CHCCHCCH* dissociation into CHCCH* and CHC* on Mo(110) | non-spin-polarized r2SCAN+rVV10//rev-vdW-DF2 in VASP (remark: the same calculation in rev-vdW-DF2 missed its lab check; these minima needn't be the lowest) | forward energy barrier measured from the nearest reactant-side minimum along the reaction path 0.918 eV | reverse activation energy relative to the adjacent product-side local minimum 0.074 eV